Simulation summary

[PBEsol on HSE06 geometries] SiO2/Si(001) under 1.5% biaxial compressive strain, Si vacancy (charge -1; spin moment 1 μB; 7.7 Å into the Si from the interface; nearest its centre are Si at 1.2 Å, Si at 2.1 Å and Si at 2.1 Å) in a stack (remark: atoms' shifts narrowly missed their lab check; one small model of the interface): defect-induced Si 2p BE shift without final-state effects (mean of 2 atoms 3.6 Å from the defect center, lower signed value of the 2 site types there) = -0.16 eV, defect-induced Si 2p XPS binding energy shift in the initial-state approximation for the one atom of the higher-valued of 2 types located 3.6 Å from the center of the defect = -0.09 eV, initial-state ΔBE of Si 2p induced by the defect, mean of 2 atoms at 3.8 Å from the defect's centre, the 3rd most positive of 3 sorts at that distance = -0.39 eV, defect-induced Si 2p XPS binding energy shift in the initial-state approximation for an atom located 3.8 Å from the center of the defect, ranked 2nd of the 3 types there in descending order of value = -0.35 eV, initial-state Si 2p binding-energy shift caused by the defect (mean over 2 atoms 3.8 Å from the defect's centre, the highest in value of 3 sorts there) = -0.29 eV, initial-state Si 2p binding energy shift due to the defect, for a single atom 3.9 Å from the defect centre = -0.43 eV
[r²SCAN on HSE06 geometries] ZrHfO4 (space group #7), pair made of silicon at the hafnium position and magnesium at the hafnium position, polar orthorhombic phase, Hf and Zr in alternate (001) planes, charge -1, spin 1/2, about C1 symmetry, nucleus: Hf with 7 O at 2.08 to 2.22 Å, 3.51 Å from the atom with the most spin (remark: this charge is never the stable one; the isotropic part lacks core polarization): ¹⁷⁷Hf Fermi contact hyperfine interaction = -8.39 MHz, axial part (A∥ − A_iso)/2 of the ¹⁷⁷Hf hyperfine tensor = 0.18 MHz
[r²SCAN] tetragonal Ta4N5 (space group #87), magnesium hopping between interstitial positions: QTAIM charge of Mg in the ground-state configuration = 1.72 e, m_Mg, lowest-energy state = 0 μ_B, relaxation volume in the lowest-energy state = 4.8 Å3, shortest Mg-N distance in the lowest-energy state = 2.13 Å
[r²SCAN ΔSCF on r²SCAN+rVV10 geometries] (101) face of alpha-cristobalite SiO2 carrying 4.9 hydroxyls per square nanometre as single silanols, C atom (in a molecule with no bond to the surface; bonded to 3 H and C; one of 3 alike) of intact adsorbed tBuNHNH2, surface coverage 0.61 nm⁻² (remark: not checked against measurements): core-level C 1s binding-energy shift (relative to C bonded to 3 H and C in gaseous tBuNHNH2, a mean over 3 such atoms) = 0.64 eV, initial-state part of the C 1s shift (relative to C bonded to 3 H and C in gaseous tBuNHNH2, a mean over 3 such atoms) = 1.11 eV, final-state (screening) part of the C 1s shift (relative to C bonded to 3 H and C in gaseous tBuNHNH2, a mean over 3 such atoms) = -0.47 eV